## LaZr2Sn in Cmcm, (001) surface, film thickness 6.6 Å
HSE results
work function: 3.36 eV